Simulation summary

compound  space group  functional  result
RbRuS2O8  C2/m  r2SCAN  average net Bader charge per Rb atom 0.92 e; average net Bader charge per Ru atom 1.73 e; average net Bader charge per S atom 4.06 e; average net Bader charge per O atom -1.35 e
Ni2SmB2  C2/c  r2SCAN  average net Bader charge per Sm atom 1.60 e; average net Bader charge per Ni atom -0.27 e; average net Bader charge per B atom -0.53 e
C6H2Cl3NO2  P-1  r²SCAN+rVV10  average net Bader charge per C atom 0.13 e; average net Bader charge per H atom 0.16 e; average net Bader charge per O atom -0.48 e; average net Bader charge per N atom 0.38 e; average net Bader charge per Cl atom -0.17 e
CrW4Ta  P4/mmm  r2SCAN  average net Bader charge per Ta atom 0.74 e; average net Bader charge per W atom -0.26 e; average net Bader charge per Cr atom 0.29 e
Ga4In2Ca  Cmcm  r2SCAN  average net Bader charge per Ca atom 1.39 e; average net Bader charge per In atom 0.03 e; average net Bader charge per Ga atom -0.37 e
Rh3Fe2Cr  Cmmm  r2SCAN  average net Bader charge per Cr atom 0.89 e; average net Bader charge per Fe atom 0.68 e; average net Bader charge per Rh atom -0.75 e
GaRuU  P-62m  r2SCAN  average net Bader charge per U atom 1.25 e; average net Bader charge per Ru atom -1.19 e; average net Bader charge per Ga atom -0.07 e
FeMnCr2  Pmmm  r2SCAN  average net Bader charge per Cr atom 0.23 e; average net Bader charge per Mn atom 0.08 e; average net Bader charge per Fe atom -0.55 e
Rh5CaAs2  Immm  r2SCAN  average net Bader charge per Ca atom 1.44 e; average net Bader charge per Rh atom -0.28 e; average net Bader charge per As atom -0.01 e
Y6Te2S  C2/m  r²SCAN+rVV10  average net Bader charge per Y atom 0.92 e; average net Bader charge per Te atom -1.81 e; average net Bader charge per S atom -1.89 e
Rb4AsCl  I41/amd  r²SCAN+rVV10  average net Bader charge per Rb atom 0.72 e; average net Bader charge per As atom -1.98 e; average net Bader charge per Cl atom -0.90 e
AlV8Ta3  P3m1  r2SCAN  average net Bader charge per Ta atom 0.18 e; average net Bader charge per V atom -0.09 e; average net Bader charge per Al atom 0.17 e
Hf7Bi  I4/mmm  r2SCAN  average net Bader charge per Hf atom 0.20 e; average net Bader charge per Bi atom -1.40 e
Al2GaPt4Y  R-3m  r2SCAN  average net Bader charge per Y atom 1.88 e; average net Bader charge per Pt atom -1.72 e; average net Bader charge per Ga atom 0.91 e; average net Bader charge per Al atom 2.05 e
PdLa3Si2  Pnma  r2SCAN  average net Bader charge per La atom 1.35 e; average net Bader charge per Pd atom -1.10 e; average net Bader charge per Si atom -1.47 e
InNi3Y3  Cmcm  r2SCAN  average net Bader charge per Y atom 1.51 e; average net Bader charge per Ni atom -1.26 e; average net Bader charge per In atom -0.75 e
BiIn2Se4  Imma  r²SCAN+rVV10  average net Bader charge per Bi atom 1.17 e; average net Bader charge per In atom 1.06 e; average net Bader charge per Se atom -0.82 e
Zn3Cs2Te4  Ibam  r²SCAN+rVV10  average net Bader charge per Cs atom 0.78 e; average net Bader charge per Zn atom 0.60 e; average net Bader charge per Te atom -0.84 e
TiZr4Sc  C2/c  r2SCAN  average net Bader charge per Sc atom 1.10 e; average net Bader charge per Zr atom -0.22 e; average net Bader charge per Ti atom -0.20 e
Sn2Au3Pd2  C2/m  r2SCAN  average net Bader charge per Pd atom -0.36 e; average net Bader charge per Au atom -0.26 e; average net Bader charge per Sn atom 0.75 e
MgNiCo2O6  P-1  r²SCAN+U  average net Bader charge per Mg atom 1.76 e; average net Bader charge per Ni atom 1.34 e; average net Bader charge per Co atom 1.65 e; average net Bader charge per O atom -1.07 e
ZrMnP  P21/m  r2SCAN  average net Bader charge per Zr atom 1.47 e; average net Bader charge per Mn atom 0.24 e; average net Bader charge per P atom -1.71 e
Pt7RhLa2P  Amm2  r2SCAN  average net Bader charge per La atom 1.74 e; average net Bader charge per Rh atom -0.59 e; average net Bader charge per Pt atom -0.43 e; average net Bader charge per P atom 0.10 e
Nb2La5O12  C2/m  r2SCAN  average net Bader charge per La atom 2.16 e; average net Bader charge per Nb atom 2.62 e; average net Bader charge per O atom -1.34 e